Relaxed structures from a DFT study of a neutral P atom on As's site in clean GaAs(001)-c(4×4)β, strained by +3.0% in its plane

They can include metastable forms and reference structures, such as a clean host or a free molecule. Learned potentials proposed many of the starting structures, and made any amorphous part.

A slab (As61Ga48H12P), relaxed in r2SCAN+rVV10 with the first 28 atoms held:
122
Lattice="11.6343 0 0 0 11.6343 0 0 0 32.5" pbc="T T F"
H 3.525 0.616 6
H 9.342 0.616 6
H 5.201 2.292 6
H 11.018 2.292 6
H 0.616 3.525 6
H 6.433 3.525 6
H 3.525 6.433 6
H 9.342 6.433 6
H 5.201 8.109 6
H 11.018 8.109 6
H 0.616 9.342 6
H 6.433 9.342 6
As 4.363 1.454 6.968
As 10.18 1.454 6.968
As 1.454 4.363 6.968
As 7.271 4.363 6.968
As 4.363 7.271 6.968
As 10.18 7.271 6.968
As 1.454 10.18 6.968
As 7.271 10.18 6.968
Ga 0 0 8.35
Ga 5.817 0 8.35
Ga 2.909 2.909 8.35
Ga 8.726 2.909 8.35
Ga 0 5.817 8.35
Ga 5.817 5.817 8.35
Ga 2.909 8.726 8.35
Ga 8.726 8.726 8.35
As 1.461 1.416 9.728
As 7.279 1.415 9.723
As 4.323 4.37 9.726
As 10.14 4.371 9.719
As 1.462 7.232 9.723
As 7.279 7.232 9.725
As 4.324 10.188 9.718
As 10.142 10.187 9.726
Ga 5.78 2.87 11.072
Ga 11.589 2.873 11.07
Ga 2.832 5.744 11.129
Ga 8.651 5.736 11.125
Ga 5.78 8.696 11.067
Ga 11.6 8.688 11.071
Ga 2.842 11.559 11.127
Ga 8.651 11.561 11.13
As 4.322 7.23 12.443
As 10.128 7.22 12.443
As 4.327 1.401 12.456
As 10.122 1.415 12.457
As 1.382 4.297 12.491
As 7.211 4.292 12.498
As 1.398 10.118 12.491
As 7.203 10.123 12.498
Ga 2.859 2.842 13.83
Ga 5.76 5.774 13.833
Ga 11.555 5.762 13.841
Ga 2.881 8.674 13.841
Ga 8.676 8.662 13.833
Ga 11.577 11.595 13.83
Ga 8.645 2.821 13.875
Ga 5.79 11.615 13.875
As 1.404 1.398 15.214
P 7.22 1.398 15.187
As 4.318 4.298 15.182
As 10.107 4.303 15.238
As 1.403 7.215 15.186
As 7.221 7.215 15.22
As 4.323 10.138 15.238
As 10.111 10.143 15.182
Ga 5.792 2.81 16.507
Ga 2.848 5.741 16.547
Ga 11.586 8.693 16.54
Ga 8.641 11.625 16.513
Ga 11.586 2.851 16.598
Ga 8.658 5.77 16.616
Ga 5.776 8.664 16.609
Ga 2.848 11.583 16.605
As 4.317 1.432 17.936
As 10.118 1.37 17.936
As 7.184 4.259 17.932
As 4.272 7.185 17.936
As 10.164 7.251 17.936
As 7.247 10.174 17.932
As 1.431 4.302 17.953
As 1.366 10.13 17.953
Ga 8.667 2.826 19.293
Ga 5.672 5.667 19.295
Ga 11.608 5.771 19.294
Ga 2.826 8.663 19.294
Ga 8.761 8.767 19.294
Ga 5.766 11.608 19.294
Ga 2.855 2.845 19.372
Ga 11.578 11.588 19.372
As 7.217 7.217 20.419
As 10.182 4.254 20.592
As 4.251 10.181 20.592
As 1.4 1.399 20.74
As 7.217 1.399 20.724
As 1.4 7.216 20.726
As 4.264 4.262 20.856
As 10.169 10.172 20.856
Ga 8.666 5.771 21.715
Ga 5.768 8.663 21.714
Ga 11.571 2.867 22.125
Ga 2.861 11.567 22.126
Ga 8.775 0.164 22.196
Ga 5.658 2.636 22.196
Ga 2.637 5.657 22.197
Ga 0.162 8.777 22.196
As 7.276 4.461 23.227
As 9.973 7.159 23.229
As 4.46 7.275 23.228
As 7.157 9.973 23.227
As 4.263 1.229 23.696
As 10.17 1.571 23.696
As 1.23 4.265 23.699
As 1.568 10.168 23.699
As 6.312 6.312 24.645
As 8.121 8.122 24.645
As 9.058 3.545 24.726
As 10.89 5.377 24.728
As 3.543 9.056 24.728
As 5.375 10.889 24.726

A slab (As61Ga48H12P), relaxed in r2SCAN+rVV10 with the first 28 atoms held:
122
Lattice="11.6343 0 0 0 11.6343 0 0 0 32.5" pbc="T T F"
H 3.525 0.616 6
H 9.342 0.616 6
H 5.201 2.292 6
H 11.018 2.292 6
H 0.616 3.525 6
H 6.433 3.525 6
H 3.525 6.433 6
H 9.342 6.433 6
H 5.201 8.109 6
H 11.018 8.109 6
H 0.616 9.342 6
H 6.433 9.342 6
As 4.363 1.454 6.968
As 10.18 1.454 6.968
As 1.454 4.363 6.968
As 7.271 4.363 6.968
As 4.363 7.271 6.968
As 10.18 7.271 6.968
As 1.454 10.18 6.968
As 7.271 10.18 6.968
Ga 0 0 8.35
Ga 5.817 0 8.35
Ga 2.909 2.909 8.35
Ga 8.726 2.909 8.35
Ga 0 5.817 8.35
Ga 5.817 5.817 8.35
Ga 2.909 8.726 8.35
Ga 8.726 8.726 8.35
As 1.462 1.415 9.72
As 7.279 1.415 9.731
As 4.323 4.37 9.727
As 10.141 4.371 9.717
As 1.461 7.232 9.731
As 7.279 7.233 9.717
As 4.324 10.188 9.718
As 10.142 10.189 9.727
Ga 5.773 2.869 11.08
Ga 11.595 2.874 11.062
Ga 2.832 5.736 11.137
Ga 8.651 5.743 11.117
Ga 5.781 8.689 11.059
Ga 11.599 8.695 11.079
Ga 2.836 11.558 11.12
Ga 8.658 11.562 11.137
As 4.321 7.23 12.442
As 10.129 7.22 12.443
As 4.302 1.399 12.458
As 10.147 1.417 12.457
As 1.381 4.285 12.501
As 7.212 4.303 12.488
As 1.399 10.129 12.501
As 7.202 10.111 12.487
Ga 8.687 2.86 13.842
Ga 5.755 5.771 13.832
Ga 11.56 5.765 13.842
Ga 2.876 8.671 13.841
Ga 8.68 8.665 13.832
Ga 5.749 11.576 13.842
Ga 2.817 2.803 13.865
Ga 11.618 11.633 13.864
P 1.403 1.398 15.212
As 7.221 1.398 15.187
As 4.292 4.299 15.177
As 10.132 4.304 15.242
As 1.404 7.215 15.187
As 7.221 7.215 15.219
As 4.298 10.138 15.241
As 10.136 10.143 15.177
Ga 5.75 2.849 16.54
Ga 2.844 5.745 16.548
Ga 11.59 8.689 16.54
Ga 8.684 11.585 16.548
Ga 11.628 2.812 16.562
Ga 8.661 5.767 16.616
Ga 5.772 8.667 16.609
Ga 2.806 11.622 16.569
As 4.291 1.434 17.936
As 10.144 1.367 17.937
As 1.432 4.289 17.943
As 7.183 4.271 17.943
As 4.272 7.185 17.936
As 10.163 7.251 17.936
As 1.365 10.143 17.942
As 7.248 10.162 17.943
Ga 8.675 2.825 19.283
Ga 5.673 5.676 19.305
Ga 11.606 5.761 19.283
Ga 2.827 8.673 19.283
Ga 8.76 8.758 19.305
Ga 5.758 11.609 19.283
Ga 2.848 2.846 19.382
Ga 11.586 11.588 19.382
As 7.217 7.217 20.434
As 10.182 4.252 20.591
As 4.25 10.183 20.592
As 7.217 1.399 20.711
As 1.4 7.217 20.711
As 1.4 1.399 20.754
As 4.263 4.264 20.858
As 10.17 10.171 20.858
Ga 8.667 5.765 21.719
Ga 5.766 8.669 21.718
Ga 11.568 2.867 22.13
Ga 2.865 11.567 22.131
Ga 8.771 0.164 22.192
Ga 5.662 2.635 22.192
Ga 2.635 5.662 22.192
Ga 0.164 8.772 22.192
As 7.276 4.458 23.231
As 9.975 7.157 23.23
As 4.458 7.277 23.23
As 7.156 9.976 23.231
As 4.27 1.229 23.697
As 10.163 1.571 23.696
As 1.229 4.27 23.697
As 1.57 10.163 23.698
As 6.312 6.312 24.644
As 8.121 8.121 24.644
As 9.056 3.544 24.732
As 10.889 5.378 24.731
As 3.545 9.055 24.731
As 5.377 10.889 24.732
